{"compound": "alpha-Al₂O₃", "space_group": "R3̄c, no. 167", "system": "substitutional La on the Al site paired with an O vacancy defect, M_tot = 0 μ_B at q = +2, M_tot = 1 μ_B at q = +1, metastable state at q = +2", "method": "HSE06 + one-dimensional multiphonon theory", "remark": "other routes probably dominate; such values missed their lab check badly, and real capture can be far faster", "direct multiphonon-emission cross section for conduction-band electron capture at 300 K, q = +2 [cm²]": 9.5e-24, "direct multiphonon-emission cross section for conduction-band electron capture at 150 K, q = +2 [cm²]": 1.7e-24, "direct multiphonon-emission cross section for conduction-band electron capture at 450 K, q = +2 [cm²]": 1.1e-22, "direct multiphonon rate coefficient for electron capture at T = 300 K into the defect with initial charge q = +2 [cm³/s]": 1.8e-16, "activation energy of the electron capture cross-section near 300 K, charge state +2 [eV]": 0.12}
{"compound": "hexagonal La₂O₃", "system": "substitutional C on the La site, M_tot = 1 μ_B at q = -2, M_tot = 2 μ_B at q = -3, metastable state at q = -2", "method": "r2SCAN + one-dimensional multiphonon theory with HSE06 coupling", "remark": "one charge is never the lowest (negative U); the same atoms are lower as another defect; the carrier changes its orbital on the way; the host also self-traps holes; from an extrapolated curve; other routes probably dominate; such values missed their lab check badly, and real capture can be far faster", "direct nonradiative multiphonon hole capture cross section at T = 300 K, initial charge state -3 [cm²]": 6.9e-21}
{"compound": "monoclinic HfO₂", "space_group": "P2₁/c, no. 14", "system": "substitutional C on the O site paired with substitutional La on the Hf site, O site with Hf coordination number 3 and average bond distance 2.08 Å, supercell moment 1 μB for charge +2, 2 μB for charge +1, metastable atomic arrangement for charge +2", "method": "r2SCAN + one-dimensional multiphonon theory with HSE06 coupling", "remark": "it has rearranged away from the named sites; one charge is never the lowest (negative U); the host also self-traps holes; from an extrapolated curve; other routes probably dominate; such values missed their lab check badly, and real capture can be far faster", "direct nonradiative multiphonon hole capture cross section at T = 300 K, initial charge state +1 [cm²]": 2e-20}
{"compound": "bixbyite In2O3", "space_group": "Ia-3", "system": "Ti on In's site next to a vacancy of In, on the In site with 6 O neighbours at a mean 2.18 Å and the In site with 6 O neighbours at a mean 2.19 Å, net spin 1 μB at charge +1 and 0 μB at charge 0", "method": "DD-r2SCAN + one-dimensional multiphonon theory with HSE06 coupling", "remark": "one charge is never the lowest (negative U); other routes probably dominate; such values missed their lab check badly, and real capture can be far faster", "direct multiphonon-emission cross section for conduction-band electron capture at 300 K, q = +1 [cm²]": 5.5e-17}
{"compound": "beta-Si₃N₄", "system": "substitutional Ge on the Si site paired with substitutional P on the Si site, N↑ − N↓ equivalent to 1 μB at q = -2 and 0 μB at q = -3", "method": "DD-r2SCAN + one-dimensional multiphonon theory with HSE06 coupling", "remark": "it has rearranged away from the named sites; one charge is never the lowest (negative U); the pair isn't bound at some charges; the repulsion is overstated; such values missed their lab check badly, and real capture can be far faster", "direct multiphonon-emission cross section for conduction-band electron capture at 300 K, q = -2 [cm²]": 7.2e-21}
{"compound": "zinc-blende GaAs", "system": "substitutional O on the As site paired with a Ga vacancy defect, N↑ − N↓ equivalent to 1 μB at q = -1 and 0 μB at q = -2", "method": "DD-r2SCAN + one-dimensional multiphonon theory with HSE06 coupling", "remark": "other routes probably dominate; such values missed their lab check badly, and real capture can be far faster", "direct multiphonon-emission cross section for conduction-band electron capture at 300 K, q = -1 [cm²]": 1.2e-21}
{"compound": "α-quartz GeO₂", "space_group": "P3₁21, no. 152", "system": "substitutional S on the O site, N↑ − N↓ equivalent to 1 μB at q = +1 and 0 μB at q = 0", "method": "r2SCAN + one-dimensional multiphonon theory with HSE06 coupling", "remark": "the same atoms are lower as another defect; such values missed their lab check badly, and real capture can be far faster", "direct nonradiative multiphonon hole capture cross section at T = 300 K, initial charge state 0 [cm²]": 3.1e-16}
{"compound": "diamond-cubic Ge", "system": "substitutional Al dopant paired with a substitutional In dopant, N↑ − N↓ equivalent to 0 μB at q = 0 and 1 μB at q = -1", "method": "HSE06 + one-dimensional multiphonon theory", "remark": "the pair isn't bound at some charges; the carrier changes its orbital on the way; from an extrapolated curve; other routes probably dominate; such values missed their lab check badly, and real capture can be far faster", "direct multiphonon-emission cross section for conduction-band electron capture at 300 K, q = 0 [cm²]": 3.7e-19, "direct multiphonon-emission cross section for conduction-band electron capture at 150 K, q = 0 [cm²]": 1.2e-21, "direct multiphonon-emission cross section for conduction-band electron capture at 450 K, q = 0 [cm²]": 4.6e-18, "direct multiphonon rate coefficient for electron capture at T = 300 K into the defect with initial charge q = 0 [cm³/s]": 9.2e-12, "activation energy of the electron capture cross-section near 300 K, charge state 0 [eV]": 0.19}
{"compound": "4H-SiC", "space_group": "P6₃mc, no. 186", "system": "substitutional Sc on the Si site paired with a Si vacancy defect, on a hexagonal Si lattice site and a quasi-cubic Si lattice site, respectively, total spin moment 3 μB in the -2 charge state and 2 μB in the -3 charge state", "method": "r2SCAN + one-dimensional multiphonon theory with HSE06 coupling", "remark": "the same atoms are lower as another defect; the spin is unsure; the pair isn't bound at some charges; other routes probably dominate; such values missed their lab check badly, and real capture can be far faster", "direct multiphonon-emission cross section for conduction-band electron capture at 300 K, q = -2 [cm²]": 4.2e-21}
{"compound": "diamond cubic Si", "system": "substitutional Au dopant paired with a substitutional N dopant, N↑ − N↓ equivalent to 1 μB at q = +1 and 2 μB at q = 0", "method": "HSE06 + one-dimensional multiphonon theory", "remark": "the spin is unsure; from an extrapolated curve; such values missed their lab check badly, and real capture can be far faster", "direct nonradiative multiphonon hole capture cross section at T = 300 K, initial charge state 0 [cm²]": 1.2e-14, "direct nonradiative multiphonon hole capture cross section at T = 150 K, initial charge state 0 [cm²]": 1.4e-14, "direct nonradiative multiphonon hole capture cross section at T = 450 K, initial charge state 0 [cm²]": 1.1e-14, "hole trapping coefficient at 300 K via direct multiphonon emission, trap charge state 0 prior to capture [cm³/s]": 1.9e-07, "activation energy of the hole capture cross section near 300 K for charge state 0 [eV]": -0.01}
{"compound": "anatase TiO₂", "space_group": "I4₁/amd, no. 141", "system": "substitutional Mn on the Ti site, N↑ − N↓ equivalent to 3 μB at q = 0 and 4 μB at q = -1", "method": "HISS + one-dimensional multiphonon theory with HSE06 coupling", "remark": "other routes probably dominate; such values missed their lab check badly, and real capture can be far faster", "direct multiphonon-emission cross section for conduction-band electron capture at 300 K, q = 0 [cm²]": 1.8e-20}
{"compound": "β-Ga₂O₃", "space_group": "C2/m, no. 12", "system": "substitutional Li on the Ga site paired with a H interstitial, 4-fold O-coordinated Ga site, mean distance 1.84 Å, total magnetic moment 2 μB for q = +1 and 1 μB for q = 0", "method": "HSE06 + one-dimensional multiphonon theory", "remark": "the carrier changes its orbital on the way; the host also self-traps holes; such values missed their lab check badly, and real capture can be far faster", "direct nonradiative multiphonon hole capture cross section at T = 300 K, initial charge state 0 [cm²]": 3.8e-15, "direct nonradiative multiphonon hole capture cross section at T = 150 K, initial charge state 0 [cm²]": 6e-15, "direct nonradiative multiphonon hole capture cross section at T = 450 K, initial charge state 0 [cm²]": 2.7e-15, "hole trapping coefficient at 300 K via direct multiphonon emission, trap charge state 0 prior to capture [cm³/s]": 2.3e-08, "activation energy of the hole capture cross section near 300 K for charge state 0 [eV]": -0.02}
{"compound": "ZnGaInO₄", "space_group": "P2/m, no. 10", "system": "substitutional F on the O site paired with substitutional Li on the Zn site, with an ordered cation distribution, O site with local environment 3 In + 1 Zn, mean neighbour distance 2.12 Å, net spin moment 1 μB when the charge is +1 and 0 μB when it is 0, in a metastable geometry when it is +1", "method": "HSE06 + one-dimensional multiphonon theory", "remark": "other routes probably dominate; such values missed their lab check badly, and real capture can be far faster", "direct multiphonon-emission cross section for conduction-band electron capture at 300 K, q = +1 [cm²]": 8.9e-23, "direct multiphonon-emission cross section for conduction-band electron capture at 150 K, q = +1 [cm²]": 3.4e-24, "direct multiphonon-emission cross section for conduction-band electron capture at 450 K, q = +1 [cm²]": 1.1e-21, "direct multiphonon rate coefficient for electron capture at T = 300 K into the defect with initial charge q = +1 [cm³/s]": 2.1e-15, "activation energy of the electron capture cross-section near 300 K, charge state +1 [eV]": 0.16}
{"compound": "monoclinic ZrO2", "space_group": "P21/c", "system": "Cd on Zr's site, net spin 2 μB at charge +2 and 1 μB at charge +1", "method": "r2SCAN + one-dimensional multiphonon theory with HSE06 coupling", "remark": "the same atoms are lower as another defect; one charge would lose its carrier to a band; depends on the cell's size; the host also self-traps holes; such values missed their lab check badly, and real capture can be far faster", "direct nonradiative multiphonon hole capture cross section at T = 300 K, initial charge state +1 [cm²]": 4.5e-21}
{"compound": "B1 MgO", "system": "substitutional Sn on the Mg site, N↑ − N↓ equivalent to 1 μB at q = +1 and 0 μB at q = 0", "method": "HISS + one-dimensional multiphonon theory with HSE06 coupling", "remark": "one charge is never the lowest (negative U); from an extrapolated curve; such values missed their lab check badly, and real capture can be far faster", "direct multiphonon-emission cross section for conduction-band electron capture at 300 K, q = +1 [cm²]": 1.6e-14}
{"compound": "rutile SnO₂", "system": "substitutional Hg on the Sn site, N↑ − N↓ equivalent to 1 μB at q = +1 and 2 μB at q = 0", "method": "r2SCAN + one-dimensional multiphonon theory with HSE06 coupling", "remark": "one charge would lose its carrier to a band; the carrier changes its orbital on the way; other routes probably dominate; such values missed their lab check badly, and real capture can be far faster", "direct multiphonon-emission cross section for conduction-band electron capture at 300 K, q = +1 [cm²]": 1.2e-17}